At the DFT-r2SCAN level, TiNiPdAl (F-43m) shows an elastic tensor component C11 of 204 GPa, an elastic tensor component C12 of 160 GPa and an elastic tensor component C44 of 71.1 GPa.
According to DFT-r2SCAN, orthorhombic TiV4Ga (Cmmm) has an average atomic basin volume of titanium from Bader analysis of 12.0 Å³, an average atomic basin volume of vanadium from Bader analysis of 14.0 Å³ and an average atomic basin volume of gallium from Bader analysis of 19.1 Å³.
According to DFT-r2SCAN, orthorhombic Fe3RhPd2 (Cmmm) has a bare Drude plasma energy of 5.87 eV, a smallest eigenvalue of the unscreened plasma frequency tensor of 5.51 eV, a −ε′/ε″ (633 nm) of 0.06, a total solar absorptance of an opaque surface of 37 %, a visible light transmission (VLT) through a 10 nm film of 17 % and a width of the hyperbolic region of 0.00 eV.
According to DFT-r2SCAN, monoclinic Ti3CoZn (P2_1/m) has a max. atomic-sphere spin moment ms of 0.64 Bohr magnetons.
According to r²SCAN+rVV10 shifted to the HSE06 gap, Yb(H2SO4)2(HSO4)2 (P-1) has a static index of refraction (electronic only) of 1.53, an ε_inf of 2.35, a refractive index n (λ = 589 nm) of 1.55, a static electronic birefringence of 0.065, a birefringence Δn at 589 nm of 0.069 and an Abbe no. of 56.
At the DFT-r2SCAN level, hexagonal Hf6FeSb2 (P-62m) shows an average atomic basin volume of hafnium from Bader analysis of 17.6 Å³, an average atomic basin volume of iron from Bader analysis of 20.9 Å³ and an average atomic basin volume of antimony from Bader analysis of 29.3 Å³.
According to DFT-r2SCAN, hexagonal Zr4AuAlN2 (P-6m2) has a Re(ε) at 633 nm of 0.77 and an ε2 at 633 nm of 18.
According to DFT-r2SCAN, tetragonal Rh2ZnSn (P4/mmm) has a Re(ε) at 633 nm of 0.24 and an ε2 at 633 nm of 16.
At the DFT-r2SCAN level, orthorhombic Sc6Co5Ni (Cmmm) shows a 3d orbital population per Sc atom (occupied states) of 2.0, a DOS-weighted average of E − EF over occupied Sc 3d states of -1.75 eV, a 3d orbital population per Co atom (occupied states) of 7.9, a DOS-weighted average of E − EF over occupied Co 3d states of -1.68 eV, a 3d orbital population per Ni atom (occupied states) of 8.8 and a DOS-weighted average of E − EF over occupied Ni 3d states of -2.16 eV.
According to DFT-r2SCAN, orthorhombic Ti3MoAl (Cmcm) has an EFG Vzz (Mo) of -1.72 ×10²¹ V/m², an asymmetry parameter η of the Mo EFG tensor of 0.67, an absolute value of the nuclear quadrupole coupling constant of molybdenum of 0.915 MHz, a highest nuclear quadrupole resonance frequency of molybdenum of 0.256 MHz, an EFG Vzz (Al) of 0.28 ×10²¹ V/m² and an asymmetry parameter η of the Al EFG tensor of 0.34.
According to r²SCAN+rVV10, monoclinic C2HCsN8 (Pc) has a 1s orbital population per H atom (occupied states) of 0.5 and an occupied H 1s band center relative to the valence band maximum of -8.48 eV.
According to DFT-r2SCAN, cubic CaScNi4 (F-43m) has a Re(ε) at 633 nm of -4.5 and an ε2 at 633 nm of 20.